hybrid DFT (HSE06) predicts that orthorhombic Ta2CaO6 in Pnma has an optical dielectric constant of 4.24. HSEsol gives hexagonal Ni2P an E_form of -0.62 eV atom⁻¹. When it is measured, the formation enthalpy is -44 kcal/mol (298 K).